Computed values

[HSE06 hybrid DFT] 2H-MoTe2 in P6_3/mmc, erbium-for-molybdenum substitution: Er–Te nearest-neighbour bond length for charge -3 = 2.89 Å, Er off-site displacement, q = -3 = 0.00 Å